| formula | space group | system | method | remark | A_iso(¹⁷⁷Hf) [MHz] | axial part (A∥ − A_iso)/2 of the ¹⁷⁷Hf hyperfine tensor [MHz] |
|---|---|---|---|---|---|---|
| monoclinic hafnium oxide | P2_1/c | W_{Hf}-Sr_{Hf} complex, charge +1, spin 1/2, about C1 symmetry, nucleus: Hf with 7 O at 1.97 to 2.56 Å, 2.08 Å from the atom with the most spin | PBEsol on HSE06 geometries | this charge is never the stable one; the isotropic part lacks core polarization | -17.3 | -0.86 |